We ran revPBE on a trigonal In2AlPAs2(11-20) slab (P3m1) (8.4 Å thick film) and found that its computed band gap is 1.3 eV.